With PET-OMat-S (machine-learned potential), we obtain for a Bi-for-Pt substitution (Bi_Pt) in Pt1 S3 Se5 Sn3 (P3m1) (1/4 substitution) (remark: doubtful: it includes the strain energy of another functional's geometry) a substitution energy E_sub of 0.96 eV.
Calculations on a Rb-for-Ra substitution (Rb_Ra) in As3 Ra1 (C2/m) (1/8 substitution) with PET-MAD-S 1.6 (machine-learned potential) yield a substitution energy E_sub of 1.09 eV.
Calculations on a Sb-for-Te substitution (Sb_Te) (next to 2 Ga and 1 In) in Ga2 In4 Se3 Te3 (Cm) (1/9 substitution) with rVV10 yield a substitution energy E_sub of 1.07 eV.
Calculations on Nb substituting for Ta in La2TaIr3Si4 (P-4m2) (1 in 4) with r2SCAN+SOC (remark: doubtful: it includes the strain energy of another functional's geometry) yield a substitution energy E_sub of -0.09 eV.
With MACE-MPA-0 (machine-learned potential), we obtain for a P-for-Sb substitution (P_Sb) in Li3 S4 Sb1 (I-42m) (1/8 substitution) a substitution energy E_sub of -0.45 eV.
Calculations on a Ca-for-Mg substitution (Ca_Mg) (10-fold site) in Al4 Ba1 Mg8 (I4/mmm) (1/32 substitution) with PBEsol yield a substitution energy E_sub of 0.24 eV.
With HSE06, we obtain for a Br-for-Te substitution (Br_Te) (site 2 of 7) in Hf1 Pd3 Se1 Te7 (P3m1) (1/21 substitution) (remark: doubtful: it includes the strain energy of another functional's geometry) a substitution energy E_sub of -0.30 eV.
Calculations on a Sn-for-Pd substitution (Sn_Pd) in Pd1 Se2 (Pa-3) (1/8 substitution) with r2SCAN yield a substitution energy E_sub of 0.74 eV.